At the RPBE level, Re at the Σ5 (001) twist boundary in body-centred cubic Mo (one solute per 0.99 nm² of boundary area) (remark: only its sign in r2SCAN was checked against measurements) shows a Rice-Wang change in cleavage work per impurity atom (negative when embrittling), impurity at its minimum-energy site on either cleaved surface of 0.29 eV. According to RPBE, zinc at the Σ3 (111)[1-10] symmetric tilt grain boundary in fcc copper (one solute per 0.66 nm² of boundary area) (remark: only its sign in r2SCAN was checked against measurements) has a Rice-Wang change in cleavage work per impurity atom (negative when embrittling), impurity at its minimum-energy site on either cleaved surface of -0.21 eV.